DFT (PBEsol) gives BaMoSe<sub>3</sub> [Pm-3m] a volume of 25 Å3/atom.

rev-vdW-DF2 predicts that BrCl<sub>3</sub>MoO [P1] has a volume of 24 Å3/atom.

DFT (r2SCAN) predicts that CaMn2N3 [Cmcm] has a volume of 13 Å3/atom.

DFT (r2SCAN) predicts that Cd<sub>2</sub>HgMgSTe<sub>3</sub> [Pm] has a volume of 32 Å3/atom.

DFT-LDA gives AuK<sub>3</sub>Na<sub>2</sub>O<sub>2</sub>Te [P-4m2] (+2% biaxial strain in the (001) plane) a volume of 26 Å3/atom.

EAM (force field) gives Au<sub>3</sub>Pd<sub>7</sub> [C2/m] a volume of 15 Å3/atom.

DFT (PBEsol) predicts that anti-Ruddlesden–Popper Ca4As2O [I4/mmm] (-1.5% biaxial strain in the (100) plane) has a volume of 22 Å3/atom.

DFT (PBEsol) gives MoO<sub>12</sub>Te<sub>3</sub> [Pmmm] a volume of 14 Å3/atom.